Calculated properties

Q: What does r2SCAN give for ZrTaRu (space group #107)?
A: The density of states within about 0.2 eV of the Fermi energy is 0.365 states/eV per atom and the average Fermi velocity is 6.017 10⁵ m/s.

Task: estimate the PBEsol result for a (010) slab of CsK2Br3 (space group #71) (10.3 Å film).
Answer: calculated band-gap energy 4.3 eV